First-principles data

Calculations on Cd2PbRb2Se4 in #12 with HSE06 yield a mean Rb–neighbor distance (14 nearest neighbors) of 3.929 angstrom. Calculations on the point defect Ag_Ni in Al4CoCuNi2 in #166 (1 out of 8) with HSE06 yield a ΔE_sub of 2.06 eV. Calculations on a neutral Sb vacancy in GaAlNSb in Cc (40-atom cell) with r2SCAN+D3(BJ)-ATM yield a net spin magnetization integrated over the cell of 1 μ_B and a max. atomic spin moment m_s of 0.090 μ_B. With r²SCAN, we obtain for AuCo4Sc in #216 a lattice parameter a of 6.839 angstrom. Calculations on a (0001) film of TiCo3 (about 8 Å thick) with r²SCAN (remark: doubtful) yield a WF of 4.98 eV. With revTPSS, we obtain for Al2Ni3Ru2Si3 in #38 (remark: doubtful: it includes the strain energy of another functional's geometry) a mixing energy relative to Ru2Ni3Al5 and Ru2Ni3Si5 in the Cmmm structure of -61.03 meV per atom. Calculations on Cu5Rh(100) surface in #65 (7.3 Å thick) with HSE06 (remark: doubtful) yield a density of states within about 0.2 eV of the Fermi energy of 0.260 states/eV per atom. Calculations on Mn2FeGa in F-43m with HSE06 (remark: doubtful: it includes the strain energy of another functional's geometry) yield a formation energy from the elements of 0.48 eV/atom. With r2SCAN-L, we obtain for the point defect V_Pt (q = 0) (6-fold site) in MnO6Pt3 in #65 (30-site supercell, all Δμ = 0 relative to the elemental phases) (remark: not the ground state; doubtful: it includes the strain energy of another functional's geometry) an E_form of 1.32 eV. With DD-RSH-CAM, we obtain for the point defect Br_Cl in ClH2LuO2 in #62 (1 out of 8) a calculated largest eigenvalue gap in the neighborhood of the Fermi level of 7.813 eV and a calculated energy gap between occupied and unoccupied states of 7.813 eV. Calculations on a sheet of LaFAt2 in R3m (4 layers) with HSE12s (remark: doubtful: the result may have an error that comes from the set-up or the analysis) yield a valence band maximum below the vacuum level of 6.38 eV. Calculations on C2Hf2Ti(001) surface in #12 (5.9 Å thick) with PBEsol yield a surface energy per unit area of 2.25 J m⁻².